HSE gives CsRb2ZrCl8 [P2/m] a max abs(m) in Cl atomic spheres of 0.33 μB. r2SCAN+rVV10 shifted to the HSE06 gap gives orthorhombic TiGeSe<sub>3</sub> [Pnma] a refractive index extrapolated to infinite wavelength of 3.74, an electronic part of the relative permittivity (ε<sub>el</sub>) of 14.0, a real part of the complex refractive index at 589 nm of 3.56, a static electronic birefringence of 0.736, a Δn at 589 nm of 0.616 and an absorption threshold for vertical transitions at α = 1 μm⁻¹ of 0.67 eV.